Computed values

formula; space group; case; functional; result
LaYGa2Si2; P-3m1; on the lattice of LaYGa2Al2; DFT-PBEsol; "D(E) averaged from about 0.2 eV below to about 0.2 eV above E_F 0.338 states/eV per atom; directionally averaged bare plasma frequency 3.298 eV; ab-plane unscreened plasma frequency 3.490 eV; Drude ħω_p (c-axis component) 2.876 eV; (ρλ)_avg over directions 25.49 10⁻¹⁶ Ω m²; (ρλ)_ab 23.59 10⁻¹⁶ Ω m²"
ZnMoPt6; P4/mmm; -; HSE12; D(E) averaged from about 0.2 eV below to about 0.2 eV above E_F 0.391 states/eV per atom